Task: estimate the r²SCAN+rVV10 result for an M-phase (P21/c) Hf0.5Zr0.5O2 (011) film with 8 layers of metal ions and vacuum on both sides (Hf and Zr in alternate planes, with 3 × (O replaced by NH) on each face per 38 Å² cell) (remark: the same calculation in HSE06 missed its lab check; sensitive to the arrangement of H; the k-mesh can miss a band edge).
Answer: bulk-based ionization potential (IP) of the surface with higher E_vac 5.65 eV and bulk-referenced IP of the surface with the lower vacuum energy 5.62 eV

Q: What does one-shot HSE06 on r²SCAN+rVV10 orbitals and geometries give for a cubic-derived (Fm-3m) ZrO2 (111) film with 5 layers of metal ions and vacuum on both sides (at +1.5% biaxial strain, bare, held to its symmetry) (remark: this method missed its lab check; keeps its phase only while its symmetry is held; the k-mesh can miss a band edge)?
A: The E_vac − E_VBM(bulk) averaged over both surfaces is 7.75 eV.

Q: What does r²SCAN+rVV10 give for an isolated slab with 8 metal-atom layers built from bulk ferroelectric Pca21 HfO2 in the (101) orientation (polar axis c, with 3 HCl taken up on each face per 36 Å² cell, faces named by its polarization as cut) (remark: not checked against measurements; the film left that phase as it relaxed, and what it became depends on the search; sensitive to the arrangement of H; the k-mesh can miss a band edge)?
A: The ionization energy I at the face with positive polarization charge is 7.65 eV, the ionization energy (IE) at the face with negative polarization charge is 7.93 eV, the E_vac − E_CBM at the positive polar face is 3.26 eV, the electron affinity E_vac − E_C on the side with negative bound polarization charge is 3.54 eV and the calculated E_gap (counting any surface states) is 4.39 eV.